Calculated properties

| crystal | symmetry | theory | mean atomic volume [Å^3/atom] |
|---|---|---|---|
| Cd2HfSnO6 | C2/m | SevenNet-0+D3(BJ) (machine-learned potential) | 12.6 |